{"compound": "Ru-Pt compound Ru6Pt", "space_group": "R-3m", "method": "DFT (PBEsol)", "lowest Γ-point phonon frequency excluding acoustic modes (imaginary reported as negative) [1/cm]": 67.35}
{"compound": "AcCsSSe", "space_group": "R3m", "method": "MACE-MPA-0 (machine-learned potential)", "lowest Γ-point phonon frequency excluding acoustic modes (imaginary reported as negative) [1/cm]": 36.91}
{"compound": "Co-Ni compound Co2Ni", "space_group": "I4/mmm", "method": "DFT (PBEsol)", "lowest Γ-point phonon frequency excluding acoustic modes (imaginary reported as negative) [1/cm]": 181.5}
{"compound": "ordered Hg0.6Zn0.4Te", "space_group": "C2", "method": "DFT (PBEsol)", "lowest Γ-point phonon frequency excluding acoustic modes (imaginary reported as negative) [1/cm]": 29.36}
{"compound": "Co-Pt-Ni compound Co2PtNi3", "space_group": "R-3m", "method": "PET-OMat-S (machine-learned potential)", "lowest Γ-point phonon frequency excluding acoustic modes (imaginary reported as negative) [1/cm]": 90.80}
{"compound": "Ba-Ag-Al compound BaAg2Al2", "space_group": "I4/mmm", "method": "DFT (PBEsol)", "lowest Γ-point phonon frequency excluding acoustic modes (imaginary reported as negative) [1/cm]": 74.70}
{"compound": "Sc3S2", "space_group": "R-3m", "method": "DFT (PBEsol)", "lowest Γ-point phonon frequency excluding acoustic modes (imaginary reported as negative) [1/cm]": 134.0}
{"compound": "scandium manganese palladium germanide Sc3Mn2PdGe3", "space_group": "Amm2", "method": "r2SCAN meta-GGA", "remark": "not the ground state; doubtful", "lowest Γ-point phonon frequency excluding acoustic modes (imaginary reported as negative) [1/cm]": 93.47}
{"compound": "Sc5RhAu4", "space_group": "P4/mmm", "method": "DFT (PBEsol)", "lowest Γ-point phonon frequency excluding acoustic modes (imaginary reported as negative) [1/cm]": 39.82}
{"compound": "strontium palladium manganese germanide SrPdMnGe2", "space_group": "I-4m2", "method": "DFT (PBEsol)", "lowest Γ-point phonon frequency excluding acoustic modes (imaginary reported as negative) [1/cm]": 79.80}
{"compound": "Ba-Au-Bi compound BaAu3Bi3", "space_group": "P63/m", "method": "DFT (PBEsol)", "lowest Γ-point phonon frequency excluding acoustic modes (imaginary reported as negative) [1/cm]": 22.53}
{"compound": "calcium iron carbide CaFeC", "space_group": "P4/nmm", "method": "MACE-MPA-0 (machine-learned potential)", "lowest Γ-point phonon frequency excluding acoustic modes (imaginary reported as negative) [1/cm]": 110.1}
{"compound": "GaBiTeO6", "space_group": "P312", "method": "DFT (PBEsol)", "lowest Γ-point phonon frequency excluding acoustic modes (imaginary reported as negative) [1/cm]": 105.0}
{"compound": "Zr-Ti-Ga compound Zr2TiGa2", "space_group": "P4/mbm", "method": "DFT (PBEsol)", "lowest Γ-point phonon frequency excluding acoustic modes (imaginary reported as negative) [1/cm]": 97.75}
{"compound": "LaPdMnGe2", "space_group": "I-4m2", "method": "DFT (PBEsol)", "lowest Γ-point phonon frequency excluding acoustic modes (imaginary reported as negative) [1/cm]": 76.04}
{"compound": "Ti6N2O", "space_group": "P-31m", "method": "SevenNet-l3i5 (machine-learned potential)", "lowest Γ-point phonon frequency excluding acoustic modes (imaginary reported as negative) [1/cm]": 154.3}
{"compound": "Pd-Au-In compound Pd2Au3In8", "space_group": "Cmmm", "method": "DFT-LDA", "lowest Γ-point phonon frequency excluding acoustic modes (imaginary reported as negative) [1/cm]": 24.65}
{"compound": "Sr-Mg-Al compound SrMgAl4", "space_group": "P6/mmm", "method": "PET-OMat-S (machine-learned potential)", "lowest Γ-point phonon frequency excluding acoustic modes (imaginary reported as negative) [1/cm]": 86.60}
{"compound": "Rh-Bi compound RhBi4", "space_group": "P4/nbm", "method": "DFT (PBEsol)", "lowest Γ-point phonon frequency excluding acoustic modes (imaginary reported as negative) [1/cm]": 48.97}
{"compound": "Ga2GeSe", "space_group": "I-42d", "method": "DFT (PBEsol)", "lowest Γ-point phonon frequency excluding acoustic modes (imaginary reported as negative) [1/cm]": 62.29}
{"compound": "barium iridium germanide BaIr4Ge6", "space_group": "I-42m", "method": "DFT (PBEsol)", "lowest Γ-point phonon frequency excluding acoustic modes (imaginary reported as negative) [1/cm]": 83.21}
{"compound": "NbVS5", "space_group": "P21/m", "method": "rVV10", "lowest Γ-point phonon frequency excluding acoustic modes (imaginary reported as negative) [1/cm]": 83.98}
{"compound": "Fe-Co compound Fe6Co", "space_group": "R-3m", "method": "PET-OMat-S (machine-learned potential)", "lowest Γ-point phonon frequency excluding acoustic modes (imaginary reported as negative) [1/cm]": 174.8}
{"compound": "magnesium iridium antimonide Mg2Ir3Sb", "space_group": "P-3m1", "method": "SevenNet-0 (machine-learned potential)", "lowest Γ-point phonon frequency excluding acoustic modes (imaginary reported as negative) [1/cm]": 62.90}
{"compound": "Pd-Cu-Ga compound PdCuGa", "space_group": "I4mm", "method": "PET-MAD-S 1.6 (machine-learned potential)", "lowest Γ-point phonon frequency excluding acoustic modes (imaginary reported as negative) [1/cm]": 156.2}
{"compound": "Co-Cu-Al compound Co3CuAl4", "space_group": "P4/mmm", "method": "MACE-MPA-0 (machine-learned potential)", "lowest Γ-point phonon frequency excluding acoustic modes (imaginary reported as negative) [1/cm]": 108.5}
{"compound": "Ti4Ru5Sn", "space_group": "P4/mmm", "method": "DFT (PBEsol)", "lowest Γ-point phonon frequency excluding acoustic modes (imaginary reported as negative) [1/cm]": 66.52}
{"compound": "scandium nickel arsenide Sc2NiAs", "space_group": "Amm2", "method": "DFT (PBEsol)", "lowest Γ-point phonon frequency excluding acoustic modes (imaginary reported as negative) [1/cm]": 131.9}
{"compound": "Ag2GeSbS4", "space_group": "Pmn21", "method": "PET-OMAD-S (machine-learned potential)", "lowest Γ-point phonon frequency excluding acoustic modes (imaginary reported as negative) [1/cm]": 36.06}
{"compound": "tantalum niobium molybdenum phosphide TaNbMoP3", "space_group": "Amm2", "method": "DFT (PBEsol)", "lowest Γ-point phonon frequency excluding acoustic modes (imaginary reported as negative) [1/cm]": 93.58}
{"compound": "Nb-Ru compound Nb2Ru", "space_group": "I4/mmm", "method": "DFT (PBEsol)", "lowest Γ-point phonon frequency excluding acoustic modes (imaginary reported as negative) [1/cm]": 145.2}
{"compound": "Sr2FeAuO6", "space_group": "R-3", "method": "MACE-MPA-0 (machine-learned potential)", "remark": "not the ground state", "lowest Γ-point phonon frequency excluding acoustic modes (imaginary reported as negative) [1/cm]": 36.25}